DFT results

## Pd3Cu3Ge2 (R-3m, no. 166), at 4 GPa
PBE results
cell volume per atom: 13.8 Å³/atom

## Sc6GaN7 (Immm), -1% biaxial strain in the (001) plane
PBEsol results
cell parameter a: 3.111 Å
cell length b: 4.422 Å
lattice constant c: 22.00 Å
crystallographic density D_x: 4.802 g cm⁻³
average nearest-neighbor distance: 2.195 Å
minimum distance from Ga to its nearest neighbors: 2.167 Å

## PtSeTe (P3m1, no. 156)
LDA results
cell volume per atom: 21.3 Å³/atom

## ordered Zr0.5Ti0.5N (P4/mmm, no. 123)
rSCAN results
remark: doubtful: it includes the strain energy of another functional's geometry
energy relative to the P-6m2 phase: -62.78 meV/atom

## SnMoS3Se (P3m1, no. 156)
rev-vdW-DF2 results
formation energy per atom: -0.48 eV/atom

## Ga2AsCl (Pmn21), -2% biaxial strain in the (001) plane
HSE06@PBE results
calculated direct gap E_g,dir: 1.952 eV

## Ta6AlSnC4 (P-6m2, no. 187)
PBEsol results
mean density of states in a window of roughly ±0.4 eV centred on E_F: 0.344 states/eV per atom

## Al3NPAs (P3m1, no. 156)
PBEsol results
cell volume per atom: 17.5 Å³/atom

## HfTaSi2O8 (C2/m), -0.75% biaxial strain in the (100) plane
r2SCAN+D3(BJ) results
remark: doubtful
mean density of states in a window of roughly ±0.4 eV centred on E_F: 0.082 states/eV per atom

## hexagonal diamond Si (P63/mmc), +0.5% biaxial strain in the (10-10) plane
SCC-DFTB (tight binding) results
lowest Γ-point phonon frequency excluding acoustic modes (imaginary reported as negative): 126.4 cm^-1

## Mg4Ir10CoNiB4 (P4/m, no. 83), -1.2% biaxial strain in the (001) plane
MACE-MPA-0 (machine-learned potential) results
total energy per atom referenced to zero strain: 4.030 meV/atom
average in-plane stress (tensile positive): -4.209 GPa

## BaPbTi2O6 (P4mm, no. 99)
MS2 results
remark: doubtful
cell volume per atom: 12.4 Å³/atom

## BiInBr6, atomically thin sheet, +4.8% biaxial strain in its plane
PBE results
ionization energy: 7.26 eV

## Ba2SrTi3O9 (Cmmm), -1.6% uniaxial strain along [100]
rigid-ion Morse (force field) results
cell volume per atom: 12.5 Å³/atom

## W2Se3S, sheet, +1% biaxial strain in its plane
PBE results
remark: doubtful
ionization energy: 5.42 eV

## Fe2Co3Ni3 (P4mm, no. 99)
PET-OMat-S (machine-learned potential) results
lowest Γ-point phonon frequency excluding acoustic modes (imaginary reported as negative): 148.6 cm^-1

## YSc4InN6 (Cm, no. 8), -4.5% uniaxial strain along [010], other dimensions held
PBEsol results
electron effective mass: 0.27 m0

## Ga3N2P (P63mc), at 6 GPa
PBEsol results
cell volume per atom: 13.4 Å³/atom

## zinc-blende MgSe (F-43m)
HSE06 results
calculated direct gap E_g,dir: 3.649 eV
experiment: band gap = 4.05 eV (zinc blende, 300 K)

## MgSn5O6 (Cm, no. 8), at 10 GPa
MACE-MPA-0+D3(BJ) (machine-learned potential) results
cell volume per atom: 15.0 Å³/atom

## trigonal Se (P3221), -3.6% biaxial strain in the (0001) plane
PBE+D3(BJ) results
lowest Γ-point phonon frequency excluding acoustic modes (imaginary reported as negative): 132.8 cm^-1

## Nb2VRe3Ge3 (Ima2)
PBE results
maximum atom-resolved spin moment: 0.000 μB

## Cr4MoCAs4 (P3m1)
SCAN results
mean density of states in a window of roughly ±0.2 eV centred on E_F: 0.501 states/eV per atom

## NbSiC2 (P3m1, no. 156), +0.75% uniaxial strain along [1-100]
PBEsol results
mean density of states in a window of roughly ±0.4 eV centred on E_F: 0.409 states/eV per atom
total energy per atom referenced to zero strain: 0.555 meV/atom
uniaxial stress (+ tensile, − compressive): 2.183 GPa